DFT results

At the PBEsol level, TaAs (I41md) (+0.8% biaxial strain in the (001) plane) shows a lowest optical phonon at the zone centre (negative if imaginary) of 124.0 cm⁻¹.

According to LDA, tetragonal Si2GeSn (P-4m2) (+1% biaxial strain in the (001) plane) has a lowest optical phonon at the zone centre (negative if imaginary) of 73.51 cm⁻¹.

At the AM05 level, cubic TaNiSi (F-43m) shows a lowest optical phonon at the zone centre (negative if imaginary) of 242.5 cm⁻¹.

According to PET-OMat-S (machine-learned potential), PdNi3GeSi3 (Pm) has a lowest optical phonon at the zone centre (negative if imaginary) of 114.3 cm⁻¹.

At the PBE+D3(BJ) level, hexagonal BiTeCl (P6_3mc) (-1% biaxial strain in the (0001) plane) shows a lowest optical phonon at the zone centre (negative if imaginary) of 21.83 cm⁻¹.

According to PET-OMat-S (machine-learned potential), Ge9Sn (Imm2) has a lowest optical phonon at the zone centre (negative if imaginary) of 49.92 cm⁻¹.

According to LDA, trigonal Ga2AlN3 (P3m1) (-1.5% uniaxial strain along [11-20]) has a lowest optical phonon at the zone centre (negative if imaginary) of 120.2 cm⁻¹, a mean electronic relative permittivity of 5.230 and a long-wavelength refractive index (mean over directions) of 2.287.

According to PBEsol, orthorhombic HfZrTi2O8 (Pmm2) (+3.6% uniaxial strain along [001]) has a lowest optical phonon at the zone centre (negative if imaginary) of -116.1 cm⁻¹.

According to LDA, Heusler VMn2Al (remark: doubtful) has a lowest optical phonon at the zone centre (negative if imaginary) of 260.4 cm⁻¹.

At the PBE level, tetragonal TiO2 (P4_2/nmc) shows a lowest optical phonon at the zone centre (negative if imaginary) of -53.64 cm⁻¹.

According to AM05, cubic CaHfO3 (Pm-3m) (on the lattice of SrHfO3) has a lowest optical phonon at the zone centre (negative if imaginary) of -160.7 cm⁻¹.

According to PBEsol, a nanosheet of HfSTe has a lowest optical phonon at the zone centre (negative if imaginary) of 92.94 cm⁻¹.

At the r2SCAN level, hexagonal NiS (+3.6% biaxial strain in the (0001) plane) shows a lowest optical phonon at the zone centre (negative if imaginary) of 38.92 cm⁻¹.

According to GFN1-xTB (tight binding), tetragonal GeSi3 (P-4m2) (+3.6% biaxial strain in the (100) plane, other dimensions held) has a lowest optical phonon at the zone centre (negative if imaginary) of 111.4 cm⁻¹.

At the SevenNet-l3i5 (machine-learned potential) level, orthorhombic CoPtB2 (Amm2) shows a lowest optical phonon at the zone centre (negative if imaginary) of -167.5 cm⁻¹.

At the LDA level, trigonal HgZnTe2 (P3m1) shows a lowest optical phonon at the zone centre (negative if imaginary) of 26.42 cm⁻¹.

At the PBE level, SiGe2 (Pnnm) shows a lowest optical phonon at the zone centre (negative if imaginary) of 55.82 cm⁻¹.

At the SCAN level, cubic Al3GaN4 (Pm-3m) (at 16 GPa) (remark: doubtful) shows a lowest optical phonon at the zone centre (negative if imaginary) of 264.6 cm⁻¹.

According to LDA, monoclinic CSi2N4 (P2_1/m) (+2% uniaxial strain along [010]) has a lowest optical phonon at the zone centre (negative if imaginary) of -117.7 cm⁻¹.

According to PBEsol, cubic Al3GaP4 (P-43m) (-1.5% uniaxial strain along [001]) has a lowest optical phonon at the zone centre (negative if imaginary) of 111.6 cm⁻¹, a mean electronic relative permittivity of 8.885 and a long-wavelength refractive index (mean over directions) of 2.981.

Measurements on Y2O3 (Ia-3) at ambient pressure find an electronic permittivity of 3.64. At the PBE level, A-type Y2O3 (at 2.5 GPa) shows a lowest optical phonon at the zone centre (negative if imaginary) of 137.0 cm⁻¹ and a mean electronic relative permittivity of 4.435.

According to MACE-MPA-0+D3(BJ) (machine-learned potential), rhombohedral InGaS2 (R3m) (on the lattice of InGaSe2) has a lowest optical phonon at the zone centre (negative if imaginary) of 59.24 cm⁻¹.

At the PET-MAD-S 1.6+D3(BJ) (machine-learned potential) level, cubic CsCaCl3 (+1.5% biaxial strain in the (110) plane) shows a lowest optical phonon at the zone centre (negative if imaginary) of 46.81 cm⁻¹.

According to PET-MAD-S 1.6 (machine-learned potential), orthorhombic Nb2SnGeO8 (Cmm2) has a lowest optical phonon at the zone centre (negative if imaginary) of -88.68 cm⁻¹.

According to PBE, CdHgSTe (R3m) (-1.5% biaxial strain in the (0001) plane) has a lowest optical phonon at the zone centre (negative if imaginary) of 23.61 cm⁻¹.

At the PET-OMAD-S (machine-learned potential) level, monoclinic Ge2As2STe4 (Cm) shows a lowest optical phonon at the zone centre (negative if imaginary) of -114.0 cm⁻¹.

According to PBEsol, hexagonal ThRh2 (P6_3/mmc) (at 3 GPa) has a lowest optical phonon at the zone centre (negative if imaginary) of 65.79 cm⁻¹.

According to PET-OMAD-S (machine-learned potential), hexagonal Ir2GaBi (P-6m2) has a lowest optical phonon at the zone centre (negative if imaginary) of 84.47 cm⁻¹.

At the PBE+D3(BJ) level, Bi2O2Se (I4/mmm) (-4.5% uniaxial strain along [001], other dimensions held) shows a lowest optical phonon at the zone centre (negative if imaginary) of 63.30 cm⁻¹.

At the MACE-MPA-0+D3(BJ) (machine-learned potential) level, KLaHf2O6 (P4/mmm) (at 3 GPa) shows a lowest optical phonon at the zone centre (negative if imaginary) of -41.30 cm⁻¹.

At the optB88-vdW level, trigonal SnPtTe4 (P-3m1) shows a lowest optical phonon at the zone centre (negative if imaginary) of 29.35 cm⁻¹.

According to PET-OMAD-S (machine-learned potential), orthorhombic Ta3VW2N6 (Pmm2) has a lowest optical phonon at the zone centre (negative if imaginary) of 111.5 cm⁻¹.